First-principles data

gaseous MoCl(CO)5 (name: pentacarbonylchloromolybdenum) was studied in ωB97M-V without VV10//ωB97X-D3(BJ), where its μ$_{tot}$ equals 3.19 D.
Within ωB97M-V without VV10//ωB97X-D3(BJ), gaseous PhSH (name: benzenethiol) is found to have a μ$_{tot}$ of 1.05 D.
Within ωB97X-D3(BJ), gaseous Si(OCH3)2(CH2CH2CH3)(OB(OSiH3)2) is found to have a μ$_{tot}$ of 0.96 D.
Within PBE0-D3(BJ), gaseous TaEt5 is found to have a molecular dipole of 1.98 D, an E(HOMO) of -6.62 eV, a calculated HOMO-LUMO energy gap of 5.51 eV, a ZPE of 844.9 kJ/mol, a standard molar entropy at 298 K of 562 J/(mol K) and a strongest infrared absorption peak, harmonic wavenumber of 3028 cm-1.
Within scalar-relativistic r2SCAN, an isolated pair of neutral Ar and Co atoms (lowest electronic state found, positive if the Co end is positive) is found to have a permanent dipole moment (PDM) at R = 0.5 Å of -2.67 D, a permanent dipole moment (PDM) at R = 0.6 Å of 0.08 D, a permanent dipole moment (PDM) at R = 0.7 Å of -0.35 D, a permanent dipole moment (PDM) at R = 0.8 Å of 0.07 D, a permanent dipole moment (PDM) at R = 0.9 Å of 1.35 D and a permanent dipole moment (PDM) at R = 1 Å of 1.47 D.
Within scalar-relativistic r2SCAN, a neutral C atom interacting with a neutral Ca atom in vacuum (positive sign corresponds to δ+ on Ca, lowest electronic state obtained) is found to have a permanent dipole moment (PDM) at R = 0.8 Å of 2.11 D, a permanent dipole moment (PDM) at R = 0.9 Å of 3.45 D, a permanent dipole moment (PDM) at R = 1 Å of 4.60 D, a permanent dipole moment (PDM) at R = 1.1 Å of 5.45 D, a permanent dipole moment (PDM) at R = 1.2 Å of 5.98 D and a permanent dipole moment (PDM) at R = 1.3 Å of 6.33 D.
Within PBE0-D3(BJ), gaseous MoCl5(SH) is found to have a molecular dipole of 1.89 D, an E(HOMO) of -8.39 eV, a calculated HOMO-LUMO energy gap of 2.99 eV, a ZPE of 44.6 kJ/mol, a standard molar entropy at 298 K of 442 J/(mol K) and a strongest infrared absorption peak, harmonic wavenumber of 392 cm-1.
a neutral Te atom interacting with a neutral Tl atom in vacuum (positive sign corresponds to δ+ on Tl, lowest electronic state obtained) was studied in scalar-relativistic r2SCAN, where its permanent dipole moment (PDM) at R = 0.9 Å equals -0.35 D, its permanent dipole moment (PDM) at R = 1 Å equals -0.71 D, its permanent dipole moment (PDM) at R = 1.1 Å equals -1.00 D, its permanent dipole moment (PDM) at R = 1.2 Å equals -0.89 D, its permanent dipole moment (PDM) at R = 1.3 Å equals -0.62 D and its permanent dipole moment (PDM) at R = 1.4 Å equals -0.34 D.